Calculated properties

Task: estimate the LAK on r2SCAN geometries result for an O atom (bonded to 1 In, 1 Ga and 1 Zn; 3.93 Å from the defect) at an O vacancy holding one H (charge +1; as H on metal; the missing O was bonded to 3 In and 1 Zn; nearest metals Zn at 1.8 Å, In at 2.1 Å, In at 2.4 Å, In at 2.5 Å and Ga at 3.6 Å) in InGaZnO4 in the amorphous phase (remark: such values missed their lab check; a learned potential made the glass).
Answer: ¹⁷O quadrupolar coupling constant C_Q 3.99 MHz